Crystal	Symmetry	Case	Theory	Remark	Activation energy for V-vacancy-mediated diffusion at equilibrium under V-rich conditions, referenced to the most stable site [eV]	Activation energy for V-vacancy-mediated diffusion at equilibrium under N-rich conditions, referenced to the most stable site [eV]
V2N	P-31m	dissolved Y, rich limits set by the pure elements or spontaneous vacancies, ignoring other compounds	optB86b-vdW on r²SCAN geometries	the same calculation in r2SCAN missed its lab check	4.98	3.34